MoF6* → MoF5* + F* on the Si-terminated Mo3Si(110) surface with 5.9 CH3/nm² preadsorbed, supercell area of 1.35 nm²
functional: r²SCAN+rVV10//rev-vdW-DF2
remark: the same calculation in rev-vdW-DF2 missed its lab check on clean surfaces' barriers; the layer rearranges into a higher form than its reference, and a lower one may exist; any barrier to entering the layer is left out; DFT didn't follow the whole path
transition-state energy referenced to the vapour-phase reactant: -1.60 eV

indium zinc oxide (amorphous, 1 In per 5 Zn), Zn atom (bonded to 4 O; to 5 O without the defect; 2.72 Å from the defect) at an O vacancy with one H 3.5 Å away (charge -1; as H on metal; the missing O was bonded to 1 In and 3 Zn; the metals nearest to the vacant site are In at 1.6 Å, Zn at 1.9 Å, Zn at 2.6 Å, Zn at 2.6 Å and Zn at 3.0 Å)
functional: DFT (r2SCAN)
remark: such values missed their lab check; a learned potential made the glass; metals trap two of the electrons, and in HSE06 such forms are almost never as stable as charge +1; includes a lasting rearrangement of the glass
⁶⁷Zn quadrupolar coupling constant C_Q: -21.1 MHz
quadrupolar asymmetry parameter η_Q: 0.65

monoclinic zirconia in P21/c, #14, Mn dopant on a Zr site (Mn_Zr), charge -1, spin 2, about C1 symmetry, nucleus: Zr with 7 O at 2.05 to 2.28 Å, 3.13 Å from the atom with the most spin
functional: r²SCAN on HSE06 geometries
net unpaired spin inside the atomic Voronoi polyhedron: 0.005 electrons

amorphous In-Zn oxide (In:Zn = 2:1), O atom (bonded to 2 In and 2 Zn at 1.96 to 2.35 Å), defect-free, quenched sample 5
functional: DFT (r2SCAN)
remark: such values missed their lab check; a learned potential made the glass
¹⁷O quadrupole coupling C_Q (eQV_zz/h): -2.65 MHz
quadrupolar asymmetry parameter η_Q: 0.16

breaking of the Si-Ge bond in a cluster model of SiGe, SiF3-Ge(GeH3)3, on reaction with HF in the aqueous phase, 3 additional explicit water molecules, 1 M etchant, associative mechanism
functional: ωB97M-V/SMD//B3LYP-D4
remark: this method missed its lab check; B3LYP-D4 and ωB97M-V disagree, so the saddle may be misplaced; a lower path may exist; ωB97M-V's barriers for Ge and SiGe are far above those from measured etch rates
gas-phase electronic contribution to ΔG‡ at 25 °C: 44.2 kJ mol⁻¹
continuum solvation contribution to the Gibbs energy of activation at 25 °C: -26.2 kJ mol⁻¹
zero-point energy contribution to the Gibbs free energy of activation at 25 °C: 4.0 kJ mol⁻¹
thermal enthalpy term in the activation free energy at 25 °C: 1.5 kJ mol⁻¹
activation entropy term −TΔS‡ at 25 °C: 49.4 kJ mol⁻¹

amorphous InGaZnO4, O atom (bonded to 2 In, 1 Ga and 1 Zn; 2.98 Å from the defect) at an O vacancy holding two H (charge 0; as one H on metal and a hydroxyl; the missing O was bonded to 3 In; nearest metals In at 2.0 Å, In at 2.2 Å, In at 2.3 Å, Zn at 3.0 Å and In at 3.2 Å)
functional: LAK on r²SCAN geometries
remark: such values missed their lab check; a learned potential made the glass; includes a lasting rearrangement of the glass
¹⁷O quadrupole coupling C_Q (eQV_zz/h): -1.53 MHz

the transition state of the gas-phase addition RuOF4 + HF → Ru(OH)F5, singlet path
functional: ωB97X-D3(BJ)
remark: spin-contaminated
r_H–F (breaking bond): 1.27 Å
MBO of the breaking H–F bond: 0.35
distance between the Ru and F atoms of the bond being made: 2.03 Å
MBO of the forming Ru–F bond: 0.58
distance between the H and O atoms of the bond being made: 1.15 Å
MBO of the forming H–O bond: 0.56

chlorinated monoclinic HfO2(-111), with 2.3 terminal Cl and 6.9 bridging Cl per nm², O atom (bonded to C, and to Hf of the surface) of intact adsorbed HCOOH, coverage 0.76 per nm²
functional: HSE06 ΔSCF on r²SCAN+rVV10 geometries
remark: not checked against measurements
O 1s binding energy shift relative to O bonded to C in gas-phase HCOOH: 0.08 eV

hafnium (Hf) in P63/mmc, #194, C interstitial (C_i), minimum-energy position, 6 Hf around C, diamond as the C source
functional: r²SCAN+rVV10 on rescaled r²SCAN geometries
remark: the same calculation in r2SCAN missed its lab check on heats of solution
solution energy without ZPE correction: -2.15 eV

near-interfacial V_O center in the SiO2 (amorphous)/β-Ga2O3(-201) stack, site 3.7 Å inside β-Ga2O3, measured from interface 1, coordinated by 3 Ga
functional: hybrid DFT (HSE06)
remark: one site in one model; a metastable level; a nearby site is lower; a lower state of another sort isn't counted; not converged with the cell's size; this method missed its lab check
E(+2/+1) − E_V(β-Ga2O3): 2.95 eV
transition level below conduction band of β-Ga2O3 (+2/+1): 1.24 eV
thermodynamic charge-state transition energy (+2/+1) measured from the valence band top of amorphous SiO2: 3.79 eV
trap level (+2/+1) below E_C of a-SiO2: 3.68 eV

unmodified ZrN (100) surface, ordered monolayer of the amine C12H27N (R-NH2 → RNH2*, R = dodecyl), coverage 3.82 molecules nm⁻², 2 per surface cell
functional: BEEF-vdW on rev-vdW-DF2 geometries
remark: not checked against measurements
reaction energy per molecule relative to the uncoated surface and gas-phase molecules (negative = favorable): -1.40 eV
Φ_bare: 2.70 eV

titanium (Ti) in P63/mmc, #194, Co substituting for Ti at the I2 intrinsic stacking fault on (0001)
functional: DFT (r2SCAN)
remark: this method probably overstates the magnetism
magnetic moment of the cobalt atom on the lattice site closest to the fault: 1.85 μB
μ(Co) far from the fault: 1.55 μB

Co(CO)3(NO)(ads) → Co(CO)3(ads) + NO(ads) on CoAl(110) (Al/Co termination, Al precoverage 14.3 nm⁻²), supercell area of 0.91 nm²
functional: harmonic transition-state theory on rev-vdW-DF2
remark: this method missed its lab check on clean surfaces' barriers; the surface itself rearranges; the layer rearranges into a lower form than its reference; an adsorbed state may be short-lived; only an estimate, as no saddle converged; may be too fast, as any rise to the separated fragments isn't counted
log10 k_fwd (s⁻¹) at 200 °C: 8.9
log10 k_fwd (s⁻¹) at 300 °C: 9.6
log10 k_fwd (s⁻¹) at 400 °C: 10.1

reaction AlH2(N(CH3)2)* → AlH(N(CH3)2)* + H* on Al-terminated D023-ZrAl3(110)
functional: harmonic transition-state theory on rev-vdW-DF2
remark: this method missed its lab check on barriers
log10 k_fwd (s⁻¹) at 200 °C: 11.0
log10 k_fwd (s⁻¹) at 300 °C: 11.4
log10 k_fwd (s⁻¹) at 400 °C: 11.8
log₁₀(k_−1/s⁻¹), reverse step, per site with θ = 1 for each reacting adsorbate, T = 300 °C: 11.9
log10 of the reaction probability per incident gas molecule at 300 °C: 0.0

ZrB2(0001)/w-Al0.75Y0.25N(0001)/ZrB2(0001) junction in short circuit with B termination of both electrodes, 8 cation planes thick, ordered alloy with zigzag chains of the rarer cation, AlB2-type ZrB2 strained to fit the film, abrupt single-domain model, at the interface that the polarization points away from
functional: r²SCAN+rVV10
remark: not checked against measurements; the electrode is strained by up to 5.6%
interlayer spacing between the last cation layer of the film and the first electrode layer: 2.32 Å
rumpling of the electrode's first atomic plane: 0.52 Å
electrode Bader charge (half nearest the interface): 5.09 e/nm²
mean Bader charge on the outermost nitrogen atoms of the film: -2.21 e
maximum height of the film's N atoms above its outermost cation plane: 0.56 Å

alpha-Al2O3 in R-3c, F on O's site next to Zr on Al's site, charge -1, spin 1/2, about C1 symmetry, nucleus: O with 4 Al at 1.88 to 1.98 Å, 3.3 Å from the atom with the most spin
functional: hybrid DFT (HSE06)
¹⁷O isotropic hyperfine coupling constant: -39.6 MHz
anisotropic ¹⁷O hyperfine coupling constant b (A∥ = a + 2b): -5.03 MHz
C_Q(¹⁷O): 2.30 MHz
electric field gradient asymmetry parameter: 0.48
net unpaired spin inside the atomic Voronoi polyhedron: 0.056 electrons
atomic s spin population ρ_s (PAW sphere): 0.004 electrons

IrSi in Pnma, Rh migration by the vacancy mechanism, on Ir's site, paired with a vacancy of Ir, axes b < a < c
functional: optB86b-vdW on r²SCAN geometries
remark: not checked against measurements; an upper bound; activation energies built on it missed their lab check
migration energy along [010]: 2.65 eV
upper limit on the migration energy for diffusion in all three dimensions: 2.75 eV
highest transition-state energy among the impurity hops, referenced to the ground-state impurity–vacancy complex: 2.37 eV

pristine Al(111), ordered monolayer of the carboxylic acid C7H6O2 (R-COOH → RCOO* + ½ H2, R = phenyl), coverage 4.84 molecules nm⁻², 2 per surface cell
functional: BEEF-vdW on rev-vdW-DF2 geometries
remark: not checked against measurements
Φ_bare: 4.28 eV

silver (Ag) in Fm-3m, #225, freestanding 0.71 nm (111) film, 3-atomic-layer slab, ordered O adsorption on the top side at a coverage of 6.9 × 10¹⁴ atoms/cm², conduction along [1-21] at 300 K
functional: RPBE on rescaled r²SCAN geometries
remark: not checked against measurements
ballistic electrical conductance per unit transverse length: 5.31 G₀/nm
conductance per unit cross-section in the ballistic limit: 0.565 ×10¹⁵ S/m²
(G_bal/A)/(G_bal/A)_bulk: 0.681
ratio of electrical conductivity to that of the bulk for a common constant relaxation time: 0.370
majority-spin ballistic conductance fraction G_maj/(G_maj + G_min): 55 %
ballistic conductance relative to the clean film along the same crystal direction: 0.650

pristine Ta(110), surface Ta atom (bonded to H and 10 Ta, and to Si of the adsorbate; 0.1 Å above the adsorbate-free surface's top heavy atom; one of 2 alike) beside the adsorbed product of the step SiH2Cl2 → SiH2Cl* + Cl*, θ = 0.81 nm⁻²
functional: RPBE ΔSCF on r²SCAN+rVV10 geometries
remark: its lab check passed, but had no case like this; the product may have lower forms
Ta 4f7/2 core-level binding energy (CLBE, Fermi-level reference, aligned to one measured peak): 21.82 eV
Ta 4f7/2 binding energy shift relative to the substrate peak: 0.26 eV

alpha-quartz silica in P3221, #154, complex of a Sn dopant on a Si site and the H interstitial (Sn_Si–H_i), ground-state configuration in each charge state
functional: DFT (r2SCAN)
remark: not checked against measurements
Ω_rel at q = 0: 30.1 Å^3

adsorbed CH2NH on the Al/Cu-terminated (001) facet of the η2 phase of CuAl (lattice parameters a > c > b)
functional: rev-vdW-DF2
ΔE_ZPE upon adsorption: 0.07 eV
q_Bader(ads): -1.53 e
work function change upon adsorption at one adsorbate per 1.23 nm²: -0.17 eV
upper end of the adsorbate's harmonic vibrational spectrum: 3295 cm⁻¹

vanadium aluminum carbide (V2AlC) in P63/mmc, #194, vacancy-assisted Zr migration, substituting for Al, as a complex with a vacant Al site
functional: DFT (r2SCAN)
remark: not checked against measurements
vacancy–solute binding energy, positive for attraction: 0.03 eV

bare W(100) surface, one impact of a neutral 25 eV He atom, incidence ⊥ surface, top-layer W 0.93 Å off the incident axis, another W 1.44 Å off it at depth 1.5 Å, slab T = 0 K, depth from the top host atom (+ below, − above)
functional: r²SCAN molecular dynamics
remark: one trajectory, not a mean
distance between the projectile and the closest atom at time 0.4 fs: 3.50 Å
distance between the projectile and the closest atom at time 2.2 fs: 2.88 Å
distance between the projectile and the closest atom at time 4.1 fs: 2.27 Å
distance between the projectile and the closest atom at time 6 fs: 1.70 Å
distance between the projectile and the closest atom at time 8 fs: 1.24 Å
distance between the projectile and the closest atom at time 10.4 fs: 1.34 Å